Simulation summary

| formula | space group | system | functional | result | measured |
|---|---|---|---|---|---|
| K2CdBe2S4 | C2/m | - | r²SCAN | mh* (∥ b) 0.32 m₀; hole effective mass along a 5.2 m₀; hole effective mass perpendicular to the ab plane 12 m₀ | - |
| PrPdAl intermetallic | P-62m | - | r²SCAN | resistivity–mean free path product along the worst axis 29.2 ×10⁻¹⁶ Ω m² | - |
| sodium bismuth protactinium sulfide (NaBi2PaS6) | R3 | - | r²SCAN+rVV10 | energy above the ground-state hull 41 meV atom⁻¹; energy of cohesion 4.21 eV per atom; mass density 5.47 g/cm3; E_form (SOC) -0.988 eV per atom | - |
| francium uranium chloride (Fr2UCl6) | P-3m1 | - | r²SCAN+U | Vzz at the Fr nucleus 0.016 ×10²¹ V/m²; EFG asymmetry (Fr) 0.00; Vzz at the Cl nucleus 3.62 ×10²¹ V/m²; EFG asymmetry (Cl) 0.27; abs(CQ) for Cl 7.16 MHz; highest pure quadrupole resonance frequency of chlorine 3.62 MHz | - |
| Y8IrZn2 | C2/m | - | r²SCAN | total magnetic moment per atom 0.0 μ_B/atom | - |
| barium silver tin sulfide (BaAgSn2S4) | Cmcm | - | r²SCAN+rVV10 | volume per atom 24 Å³ per atom | - |
| potassium yttrium titanium oxide (KYTiO4) | Pbcm | - | r²SCAN shifted to the HSE06 gap | n∞ 1.96; ε_inf 3.86; n at 589 nm 2.01; double refraction at long wavelengths 0.081; optical birefringence at 589 nm 0.080; Abbe number 32 | - |
| C10H14Br2ClN | P-1 | - | r²SCAN+rVV10 shifted to the HSE06 gap | photon energy at which the direct absorption coefficient reaches 1 μm⁻¹ 4.86 eV; calculated absorption threshold measured from the band-gap energy 0.17 eV; photon energy at which the direct absorption coefficient reaches 10 μm⁻¹ 4.89 eV; direct-transition absorption coefficient α(589 nm) 0.00 per μm; ideal PCE at 0.5 μm absorber thickness (direct transitions only) 0.0 % | - |
| Cs2Al2O9As2 | P-1 | - | r²SCAN | stiffness coefficient c44 12.0 GPa; stiffness coefficient c55 24.6 GPa; stiffness coefficient c66 20.3 GPa; stiffness coefficient c14 -1.6 GPa; stiffness coefficient c15 0.3 GPa; stiffness coefficient c16 1.6 GPa | - |
| Bi12O16F5 | P-1 | - | r²SCAN | incompressibility 50 GPa | - |
| TlCoAsCl6 | P312 | - | r²SCAN+U+rVV10 | saturation magnetic polarisation Js 0.14 T | - |
| zirconium tin carbide (Zr4SnC3) | P63/mmc | - | HSE06 | calculated band gap 0.0 eV | - |
| nickel gallium telluride (NiGaTe2) | I-42d | - | r²SCAN+rVV10 | mean atoms-in-molecules (AIM) basin volume for Ni 16.2 Å^3; mean atoms-in-molecules (AIM) basin volume for Ga 18.7 Å^3; mean atoms-in-molecules (AIM) basin volume for Te 33.9 Å^3 | - |
| Tl2SbCl6 | Fm-3m | - | r²SCAN+rVV10 | first-neighbor distance r(Sb–Cl) 2.51 angstrom; first-neighbor distance r(Tl–Cl) 3.51 angstrom | - |
| silver gold tin sulfide (Ag2AuSnS4) | I-42m | Mössbauer hyperfine parameters of 119Sn | r²SCAN | isomer shift at Sn nuclei (CaSnO3 or SnO2 standard) 1.56 mm/s; ΔEQ(Sn) -0.03 mm/s; Vzz at the Sn nucleus 0.41 ×10²¹ V/m²; EFG asymmetry (Sn) 0.00 | - |
| francium calcium iodide (Fr3Ca2I7) | I4/mmm | - | r²SCAN+rVV10 | Vzz at the Ca nucleus -0.32 ×10²¹ V/m²; EFG asymmetry (Ca) 0.00; abs(CQ) for Ca 0.320 MHz; highest pure quadrupole resonance frequency of calcium 0.069 MHz | - |
| PdCs2At2Cl4 | I4/mmm | - | r²SCAN+rVV10 | formation energy from the elements -1.3 eV per atom | - |
| Ta4InGeC2 | P-6m2 | - | r²SCAN | Ta 5d partial density of states at the Fermi level per eV per Ta atom 0.51; In 5s partial density of states at the Fermi level per eV per In atom 0.041; In 5p partial density of states at the Fermi level per eV per In atom 0.16; Ge 4s partial density of states at the Fermi level per eV per Ge atom 0.032; Ge 4p partial density of states at the Fermi level per eV per Ge atom 0.35; C 2p partial density of states at the Fermi level per eV per C atom 0.092 | - |
| Lu2O5C | Fmm2 | - | r²SCAN shifted to the HSE06 gap | refractive index na at 589 nm 1.83; nb(589 nm) 1.90; real part of the refractive index for E ∥ c at 589 nm 1.93 | - |
| Tl2SbCl5 | C2 | - | r²SCAN+rVV10 | first-neighbor distance r(Sb–Cl) 2.43 angstrom; first-neighbor distance r(Tl–Cl) 3.05 angstrom | - |
| Y4Bi3Sb | P2/c | - | r²SCAN+rVV10 | Y 4d electron count per atom (filled states) 1.9; Bi 6s electron count per atom (filled states) 1.6; centre of gravity of the occupied Bi 6s states with respect to the Fermi energy -10.83 eV; Bi 6p electron count per atom (filled states) 3.9; centre of gravity of the occupied Bi 6p states with respect to the Fermi energy -2.28 eV; Sb 5s electron count per atom (filled states) 1.5 | - |
| Ag3PO4 | Pmn21 | - | r²SCAN | energy above the ground-state hull 24 meV atom⁻¹; energy of cohesion 4.13 eV per atom; mass density 6.29 g/cm3 | Ag3PO4 (P-43n): density 6.37 g/cm³ |
| BaMg3Pd2 intermetallic | Cmcm | - | r²SCAN | formation energy from the elements -0.5 eV per atom | - |
| LiCrAl6 intermetallic | P4/mmm | - | r²SCAN | width of the hyperbolic region 0.00 eV; average interband contribution to Im(ε) in the 800–2500 nm range 53 | - |
| SnAgSeS | P4mm | - | r²SCAN+rVV10 | light transmittance τv of a 10 nm layer 72 %; width of the hyperbolic region 1.49 eV; average interband contribution to Im(ε) in the 800–2500 nm range 5.1 | - |
| NiZr3S6 | R-3 | - | r²SCAN | stiffness coefficient c15 -12.1 GPa | - |
| EuPtIn4 | Cmcm | - | r²SCAN | calculated band gap including spin-orbit coupling 0.00 eV | - |
| Sn2GeS4 | P21/c | - | r²SCAN+rVV10 | formation energy from the elements -0.5 eV per atom | - |
| BaYCu2O5 | P4/mmm | - | r²SCAN | mean atoms-in-molecules (AIM) charge on Ba 1.58 e; mean atoms-in-molecules (AIM) charge on Y 2.25 e; mean atoms-in-molecules (AIM) charge on Cu 1.22 e; mean atoms-in-molecules (AIM) charge on O -1.25 e | - |
| ruthenium gallium germanide (Ru3Ga2Ge) | Cmmm | - | r²SCAN | Ru 4d partial density of states at the Fermi level per eV per Ru atom 1.19; Ga 4s partial density of states at the Fermi level per eV per Ga atom 0.034; Ga 4p partial density of states at the Fermi level per eV per Ga atom 0.11; Ge 4s partial density of states at the Fermi level per eV per Ge atom 0.033; Ge 4p partial density of states at the Fermi level per eV per Ge atom 0.11 | - |
| C10H10CoI | Cmcm | - | r²SCAN+rVV10 | effective mass of electrons along the crystallographic a axis 0.75 m₀; effective electron mass in the b direction 2.6 m₀; me*[001] 4.4 m₀ | - |
| ordered VW0.5Mo2.5 | I4/mmm | - | r²SCAN | nearest-neighbour spacing d(Mo–Mo) 2.69 angstrom; first-neighbor distance r(V–Mo) 2.69 angstrom; first-neighbor distance r(W–Mo) 2.69 angstrom | - |